CuV6O15 in P1 by HSE06 hybrid DFT -> computed E_gap 0.5 eV
Ta6MnRu5 in Immm by r2SCAN meta-GGA -> computed E_gap 0.0 eV
CaZr(SO4)3 in R3c by HSE06 hybrid DFT -> computed E_gap 5.9 eV
BaPdP2O7 in Pnma by HSE06 hybrid DFT -> computed E_gap 2.7 eV
MoSe4Cl in P-1 by HSE06 hybrid DFT -> computed E_gap 1.8 eV
NiPt2 in C2/m by HSE06 hybrid DFT -> computed E_gap 0.0 eV
NaInGeS4 in Cmcm by HSE06 hybrid DFT -> computed E_gap 2.5 eV
TlAgSbBr6 in P-31c by r2SCAN+rVV10 -> computed E_gap 0.0 eV
Ti4MnRh3 in P4/mmm by r2SCAN meta-GGA -> computed E_gap 0.0 eV
Rh2PtZn in C2/m by r2SCAN meta-GGA -> computed E_gap 0.0 eV
MoCrNiIr in Pmmm by r2SCAN meta-GGA -> computed E_gap 0.0 eV
Li3NpV2S6 in C2/m by HSE06 hybrid DFT -> computed E_gap 1.4 eV